First-principles data

We ran hybrid DFT (HSE06) on an Al_Mg center in La1 Mg2 Pd1 (space group Cmcm) (on 1 of 12 sublattice sites) and found that its DOS near EF (about ±0.4 eV) is 0.442 states/eV per atom. When Ni12 W1 Zn3 (space group P4/mmm) is calculated with v2-sregTM, the DOS near EF (about ±0.4 eV) is 0.796 states/eV per atom, the spin polarization P close to the Fermi level is -33.37 % and the largest on-site spin moment is 0.433 Bohr magnetons.